First-principles data

short-circuited TiN(111)/Al0.67Sc0.33N(0001)/TiN(111) capacitor with a wurtzite film and Ti-terminated electrodes, rock-salt TiN strained to fit a film 12 cation layers thick, ordered alloy with the less common cation in zigzag chains, sharp interfaces, single domain, polarized away from the interface in question; r2SCAN+rVV10 (remark: not checked against measurements; the electrode is strained by up to 5.6%); areal density of contacts from the film's Sc to the electrode's Ti 14.5 per nm²; shortest length of contacts from the film's Sc to the electrode's Ti 2.69 Å; mean length of contacts from the film's Sc to the electrode's Ti 3.18 Å